Simulation summary

Crystal  System  Theory  Remark  NQCC C_Q for ²H [MHz]  Electric-field-gradient (EFG) asymmetry η
amorphous InGaZnO4  H atom (neighbours Zn at 1.74 Å (which has 3 O), In at 1.83 Å (4 O); nearest O at 2.73 and 2.77 Å) at an O vacancy holding one H (charge +1; as H on metal; the missing O was bonded to 3 In and 1 Zn; nearest metals Zn at 1.9 Å, In at 2.0 Å, In at 2.4 Å, In at 2.4 Å and Ga at 3.5 Å)  DFT-r2SCAN  such values missed their lab check, which had only other elements; a learned potential made the glass  0.050  0.59